{"compound": "MoO2Cl2* + SiI3* → MoO2Cl* + SiClI3* on tetragonal MoSi2(112) (Si termination)", "method": "harmonic transition-state theory on r2SCAN+rVV10//rev-vdW-DF2", "remark": "the same calculation in rev-vdW-DF2 missed its lab check on barriers; close to its periodic image, so may depend on the cell's size; only an estimate, as no saddle converged", "200 °C forward rate constant per site at unit coverages, log10(k/s⁻¹)": -0.1, "300 °C forward rate constant per site at unit coverages, log10(k/s⁻¹)": 2.1, "400 °C forward rate constant per site at unit coverages, log10(k/s⁻¹)": 3.6}
{"compound": "bare tungsten(110)", "system": "reaction MoOCl4 → MoOCl3* + Cl* at a full inhibitor layer of trimethoxy(propyl)silane (bound by Si(nPr)(OMe)3 → SiC5H13O2* + CH2O* + ½ H2; 2.0 per nm²), cell footprint 1.48 nm²", "method": "r2SCAN+rVV10", "remark": "the inhibitors move aside, over an unknown barrier", "reacting Mo-Cl distance at the transition state [Å]": 2.68, "reacting Cl-W distance at the transition state [Å]": 4.07}
{"compound": "oxygen interstitial (O_i) in amorphous In-Zn oxide with In:Zn = 1:2", "system": "where at net charge 0 the defect is a peroxide dumbbell, its two O ends bound to Zn at 2.04/2.05/2.11 Å and 2.01/2.02 Å respectively", "method": "DD-PBE0", "remark": "a learned potential made the glass; not checked against measurements, and a related check on crystals missed; one site in one model", "E_c − ε(0/-2) [eV]": 0.53, "ε(0/-2) − E_v [eV]": 2.14}
{"compound": "gaseous RuCp(CO)", "system": "name: carbonyl(cyclopentadienyl)ruthenium", "method": "ωB97M-V//ωB97X-D3(BJ)", "energy change of the cation on relaxation from the neutral geometry [eV]": -0.25, "anion relaxation energy (E_relaxed − E_neutral geometry) [eV]": -0.21}
{"compound": "Ge (Fd-3m) with Sb on 1.85% of the Ge sites (8.1×10²⁰ cm⁻³)", "system": "periodic array of neutral dopants, at the undoped r2SCAN lattice, no spin-orbit coupling, conduction band edge taken at L", "method": "LAK on r2SCAN geometries", "remark": "the same calculation in HSE06 missed its lab check", "theoretical electron-induced band gap change in the pristine host (jellium model, equal carrier density) [eV]": -0.008}
{"compound": "a 6-atom Al cluster on bare GaAs(110)", "system": "lowest form found, unreacted with the surface", "method": "rev-vdW-DF2", "remark": "the same calculation in r2SCAN+rVV10 missed its lab check; the flat form isn't level", "energy gain per atom on clustering of isolated adatoms (positive if clustering is favorable) [eV]": 0.65, "energy per atom above the bulk-metal reference [eV]": 0.53, "E_b/n relative to isolated gas-phase atoms (positive = bound) [eV]": 2.81, "reaction energy for dissociation into adsorbed fragments of 4 and 2 atoms [eV]": 1.07, "reaction energy for dissociation into adsorbed fragments of 3 and 3 atoms [eV]": 1.37}
{"compound": "amorphous phase of In-Ga-Zn-O with 1:3:6 cation stoichiometry", "system": "metal with a share of the trapped electrons at interstitial H (charge -1; with two electrons trapped on metals)", "method": "LAK on r2SCAN geometries", "remark": "such values missed their lab check; a learned potential made the glass; some sites may ionize in a larger cell; some sites include a lasting rearrangement of the glass; most sites are probably less stable than at charge +1", "magnitude of the ⁶⁷Zn quadrupole coupling constant C_Q, averaged over 10 sites where the metal is Zn [MHz]": 21.4, "smallest magnitude of C_Q = e²qQ/h for ⁶⁷Zn among 10 sites where the species is Zn [MHz]": 11.4, "10-site maximum of the magnitude of C_Q = eQV_zz/h for Zn-67 where the atom in question is Zn [MHz]": 42.1, "SD (1σ) of abs(C_Q) for ⁶⁷Zn over 10 Zn sites [MHz]": 9.2}
{"compound": "underdense amorphous InGaZnO4 of density 5.53 g/cm³", "system": "O atom (bonded to 2 In, 1 Ga and 1 Zn; 3.96 Å from the defect) at interstitial H (charge -1; as a hydroxyl; nearest metals Ga at 2.4 Å, In at 2.6 Å, In at 2.7 Å, Ga at 2.7 Å and Ga at 2.9 Å)", "method": "LAK on r2SCAN geometries", "remark": "such values missed their lab check; a learned potential made the glass; metals trap two of the electrons, and in HSE06 such forms are almost never as stable as charge +1", "C_Q(¹⁷O) [MHz]": -2.89}
{"compound": "wurtzite AlN with Gd on 33.3% of the cation sites", "system": "(0001) film at +1% biaxial strain, one quasi-random Al32Gd16N48 cell, uniform polarization reversal through the layered hexagonal structure", "method": "DFT (r2SCAN)", "remark": "not checked against measurements", "ΔE_sw (switching barrier) [meV per formula unit]": 322.4, "energy difference between the reversed and initial states at fixed dopant positions [meV per formula unit]": 1.8}
{"compound": "Mg in place of Zn paired with a vacancy of O at the 180° domain wall on (21-30) in wurtzite ZnO", "system": "an IDB* with a kink every 2½ cells, whose step moves those kinks, charge 0, defect at (0.333, 0.667, 0) and (0.333, 0.667, -0.5) of the non-polar parent's cell, one defect per 89 Å² of wall", "method": "r2SCAN+rVV10", "remark": "not checked against measurements", "barrier to the wall stepping through the defect in the more favorable direction [eV]": 0.135, "activation energy for the domain wall to step through the defect (harder direction) [eV]": 0.370, "overall activation energy for the domain wall to cross the defect, easier direction [eV]": 0.588, "largest overall uphill energy for the domain wall to get past the defect, harder of the two directions [eV]": 1.065, "pristine-wall migration barrier for the same area of wall [eV]": 0.491}
{"compound": "Zr impurity at the coincidence interface of (111)-oriented Cu and (0001)-oriented Ru", "system": "1 solute per 0.72 nm², 13:12 surface unit cell match, twist angle 16.1°, Ru strain -2.7% and -2.7%", "method": "RPBE", "remark": "the same calculation in r2SCAN missed its lab check; an idealized interface, with no sites tried inside the Ru; the conductor would break within itself first", "Rice-Wang embrittlement energy per solute atom, signed negative for embrittlers and positive for cohesion enhancers, solute ending up on the Ru fracture surface [eV]": 0.38}
{"compound": "an isolated pair of neutral Zr and Os atoms", "system": "lowest electronic state found, spin-unrestricted", "method": "scalar-relativistic r2SCAN", "⟨S²⟩(R = 1.4 Å)": 0.13, "⟨S²⟩(R = 1.5 Å)": 0.09, "⟨S²⟩(R = 1.6 Å)": 0.00, "⟨S²⟩(R = 1.8 Å)": 0.00, "⟨S²⟩(R = 2 Å)": 0.00}
{"compound": "bare Co(0001)", "system": "surface Co atom (bonded to H and 9 Co; level with the adsorbate-free surface's top heavy atom; one of 2 alike) beside reacted SiH4 (split into SiH3 (on Co) and H (on Co)), coverage 1.19 per nm²", "method": "PBEsol ΔSCF on r2SCAN+rVV10 geometries", "remark": "its lab check passed, but had no case like this; its calibration, in a metal, may not carry over; other products may be lower; about the mean of a spin-split line", "BE(Co 2p3/2) relative to the Fermi edge with single-line experimental calibration [eV]": 778.19}
{"compound": "a-HfO2 with an OH site density of 6.7 sites/nm²", "system": "reaction C6H15OSi* + H* → C6H16OSi at a full inhibitor layer of butyl(dimethylamino)dimethylsilane (bound by SiMe2(nBu)(NMe2) + H* → SiC6H15* + C2H7N; 2.5 per nm²), cell footprint 1.19 nm²", "method": "transition-state theory on optB88-vdW//r2SCAN+rVV10", "remark": "r2SCAN+rVV10 missed its lab check on layers' densities and losses; crowded by its periodic images; one patch of a glass that a learned potential made; other bonds change too; the loss may only thin the layer", "log10(r_net / s⁻¹) per site at 150 °C, competing reactions neglected": 0.8, "log10(r_net / s⁻¹) per site at 250 °C, competing reactions neglected": 4.6, "log10(r_net / s⁻¹) per site at 350 °C, competing reactions neglected": 7.2, "log10(r_net / s⁻¹) per site at 450 °C, competing reactions neglected": 9.0}
{"compound": "SiI3 on the Si-terminated (111) surface of CoSi2", "method": "optB88-vdW//rev-vdW-DF2", "remark": "the same calculation in rev-vdW-DF2 missed its lab check; some starts fell apart, so it may be short-lived", "formation energy relative to HI(g), SiH4(g) and H2(g) [eV]": -3.52}
{"compound": "gas-phase reaction Ni(CH2CHCH2)2 → Ni + CH2CHCH2CH2CHCH2", "method": "r2SCAN+rVV10//PBE0-D3(BJ)", "remark": "the same calculation in ωB97M-V missed its lab check on main-group barriers; the saddle lies below the separated products; the products need a change of spin", "activation enthalpy ΔH‡ at 298 K, one step [kJ/mol]": 131.3}
{"compound": "C–H activation step C5H6(a) → C5H5(a) + H(a) on ruthenium (0001)", "method": "optB88-vdW//rev-vdW-DF2", "remark": "not checked against measurements", "ΔE of reaction with adsorbates at infinite separation [eV]": -0.63}
{"compound": "gas-phase electron-impact dissociative ionization MnH(CO) + e⁻ → CO⁺ + MnH + 2e⁻", "method": "B2GP-PLYP-D3(BJ)//ωB97X-D3(BJ)", "remark": "not checked against measurements; spin-contaminated; a ground state's spin is unsure", "0 K thermochemical threshold energy [eV]": 14.47}
{"compound": "clean (111) surface of iridium", "system": "Cl atom (bonded to 3 Ir of the surface; one of 2 alike) of the adsorbed product of the step MoO2Cl* → MoO2* + Cl* (earlier: MoO2Cl2 dissociates at its bond to Cl), at a coverage of 0.98/nm²", "method": "RPBE ΔSCF on r2SCAN+rVV10 geometries", "remark": "its lab check passed, but had no case like this; the product may have lower forms", "BE(Cl 2p3/2) relative to the Fermi edge with single-line experimental calibration [eV]": 198.80}
{"compound": "the aqueous reaction HF + SiF(OH)2(OSiF3) → SiF4 + SiF(OH)3", "system": "undissociated molecules at 1 mol/L in pure water, no explicit solvent", "method": "PBE0-D3(BJ)/SMD//B3LYP-D4", "remark": "checked against only a few measurements; the continuum hydrates HF too weakly", "ΔG_rxn at 25 °C [kJ/mol]": -14.4}
{"compound": "Al3Zr", "space_group": "Pm-3m", "system": "Al randomly substituted for Zr, c = 5.8/100 per lattice site, or 23% relative to Zr sites only", "method": "DFT (PBEsol)", "typical Zr–Zr nearest-neighbor distance [Å]": 4.01, "typical separation of Zr from its nearest Al neighbour [Å]": 2.84, "typical Al–Al nearest-neighbor distance [Å]": 2.81}
{"compound": "theta-Al2O3", "space_group": "C2/m", "system": "V_Al–V_O, charge 0, spin 1/2, on the Al site with 4 O at a mean 1.77 Å and the O site with 3 Al at a mean 1.83 Å, about Cs symmetry, nucleus: Al with 6 O at 1.88 to 1.96 Å, part of the defect, 3.6 Å from the atom with the most spin", "method": "PBEsol on HSE06 geometries", "²⁷Al quadrupolar coupling constant [MHz]": 6.14, "spin density integrated over the atom's Voronoi cell [electrons]": -0.001}
{"compound": "gas-phase silylation Ru(CH3)Cp(CO)2 + SiH4 → Ru(SiH3)Cp(CO)2 + CH4", "method": "transition-state theory with Eckart tunneling on ωB97M-V//ωB97X-D3(BJ)", "remark": "not checked against measurements; part of the path wasn't followed, so the barrier may be higher", "log₁₀ reaction probability per collision (100 °C, high-pressure limit)": -25.9, "log₁₀ reaction probability per collision (200 °C, high-pressure limit)": -21.2, "log₁₀ reaction probability per collision (300 °C, high-pressure limit)": -18.1, "log₁₀ reaction probability per collision (400 °C, high-pressure limit)": -15.9}
{"compound": "wurtzite-phase GaN (0001) layer between two grounded Si-terminated NiSi2 (111) contacts", "system": "CaF₂-structure NiSi2 strained onto a film of 8 cation planes, atomically abrupt contacts, single-domain state", "method": "PBEsol with a finer k-mesh on r2SCAN+rVV10 geometries", "remark": "the same calculation in r2SCAN+rVV10 missed its lab check; carriers spilled into the film in r2SCAN+rVV10, so barriers and fields reflect a pinned band edge, not the interface; includes any change in the interface's bonding", "electron barrier change ΔΦ_n upon polarization switching (away from the electrode minus toward it) [eV]": -0.97}
{"compound": "the gas-phase dissociation GeCp2 → GeCp + Cp", "method": "ωB97M-V//ωB97X-D3(BJ)", "remark": "not checked against measurements", "bond dissociation energy D_0 [eV]": 2.76}
{"compound": "Ge-I", "system": "N_Ge–H_i, at the measured lattice, charge 0, C3v symmetry, atom: the defect's H, with 1 N as neighbours", "method": "DFT (r2SCAN)", "largest wavenumber from the one-atom partial Hessian (rest of the lattice frozen) [cm^-1]": 2573, "ν̃_E (intermediate-stiffness axis, all other atoms fixed) [cm^-1]": 1063, "Einstein-oscillator wavenumber ν̃_E for one atom vibrating along its axis of smallest force constant in an otherwise rigid lattice [cm^-1]": 1063}
{"compound": "wurtzite-phase GaN", "system": "(0001)-oriented film, -1% biaxial strain", "method": "r2SCAN+rVV10", "volume per cation site [Å3]": 22.27, "c/a lattice parameter ratio": 1.653, "u_avg (wurtzite internal parameter)": 0.3742, "average biaxial film stress σ_f (compressive negative) [GPa]": -4.8}
{"compound": "gas-phase dissociative ionization e⁻ + PhEt → Ph⁺ + C2H5 + 2 e⁻", "system": "parent molecule: ethylbenzene", "method": "CCSD(T)//ωB97X-D3(BJ)", "0 K thermochemical threshold energy [eV]": 12.59}
{"compound": "isolated neutral Cd–Cd atom pair", "system": "energies in the center-of-mass system, classical scattering by the repulsive branch of the lowest state identified", "method": "scalar-relativistic MP2", "remark": "not checked against measurements", "transport cross-section σ_tr at E = 100 eV [Å²]": 5.45}
{"compound": "vapor-phase conversion of Ir(CH2CHCH2)(CO)3 into Ir(CH2CHCH2)(SiH3)2(CO)3 via Si2H6 oxidative addition", "method": "r2SCAN-D4//ωB97X-D3(BJ)", "remark": "the same calculation in ωB97M-V missed its lab check on activation energies; part of the path wasn't followed, so the barrier may be higher", "activation enthalpy at 298 K relative to the separated reactants on the singlet surface [kJ/mol]": 60.8}
{"compound": "Br loss from SF2Br⁺ to give SF2⁺ in the gas phase", "method": "ωB97M-V//ωB97X-D3(BJ)", "remark": "not checked against measurements", "D(0 K) [eV]": 2.45}
{"compound": "Al3Ti", "space_group": "I4/mmm", "system": "(213) surface plane, outer planes as cut: Ti/Al/Al/Al at depths of 0.0/0.4/0.7/1.1 Å, axes: 3.8 × 3.8 × 8.6 Å", "method": "r2SCAN+rVV10//rev-vdW-DF2", "remark": "not checked against measurements", "E_vac − E_F [eV]": 3.8}